Computed values

Task: estimate the DFT-r2SCAN result for HfZr6N7 [R-3m, rhombohedral] (at 9 GPa).
Answer: calculated energy band gap 0.00 eV